Simulation summary

compound  symmetry  case  functional  remark  result
monoclinic RhCuTe4  P2/m  +1.6% strain applied along the [100] axis  SevenNet-l3i5 (machine-learned potential)  -  strain energy 0.747 meV per atom; uniaxial stress σ (positive in tension) 0.591 GPa
TaPtAl  F-43m  -3.6% uniaxial strain along [110], other dimensions held  EAM (force field)  -  strain energy 1.350 meV per atom; uniaxial stress σ (positive in tension) -0.639 GPa
BSi2P  I-42d  +1.2% uniaxial strain along [100]  GGA-PBEsol  -  strain energy 1.174 meV per atom; uniaxial stress σ (positive in tension) 2.237 GPa
monoclinic tellurium disulfide (TeS2)  C2  +3.6% biaxial strain parallel to (100), zero out-of-plane strain  rev-vdW-DF2  doubtful: it relaxed to a cell whose proportions differ from the given one's by over 8%  strain energy 14.63 meV per atom; ⟨σ∥⟩ (tension positive) 2.365 GPa
PbCdSn2Te4  P2/m  -2.4% uniaxial strain along [001], other dimensions held  GGA-PBEsol  -  strain energy 4.535 meV per atom; uniaxial stress σ (positive in tension) -2.024 GPa
anatase TiO2  I41/amd  +1.5% uniaxial strain along [100]  Buckingham (force field)  -  strain energy 3.033 meV per atom; uniaxial stress σ (positive in tension) 5.629 GPa
orthorhombic InGa2N3  Imm2  +2% biaxial strain parallel to (100)  LDA  -  strain energy 11.06 meV per atom; ⟨σ∥⟩ (tension positive) 7.226 GPa
tetragonal ordered Sn0.125Si0.875  P-4m2  +1.2% biaxial strain parallel to (001)  GGA-PBEsol  -  strain energy 2.789 meV per atom; ⟨σ∥⟩ (tension positive) 1.702 GPa
monoclinic Pb2Ti3O8  C2/m  +0.5% biaxial strain parallel to (010)  SevenNet-l3i5 (machine-learned potential)  -  strain energy 0.271 meV per atom; ⟨σ∥⟩ (tension positive) 0.606 GPa
B3 magnesium selenide  -  +3% biaxial strain parallel to (001)  vdW-DF  -  strain energy 7.039 meV per atom; ⟨σ∥⟩ (tension positive) 1.291 GPa
wurtzite GaAs  P63mc  -1.5% biaxial strain in the (11-20) plane, other dimensions held  bond-order (force field)  -  strain energy 5.867 meV per atom; ⟨σ∥⟩ (tension positive) -2.837 GPa
rhombohedral Pb5S2Se2Te  R3m  -2% strain applied along the [0001] axis  GGA-PBEsol  -  strain energy 1.630 meV per atom; uniaxial stress σ (positive in tension) -0.907 GPa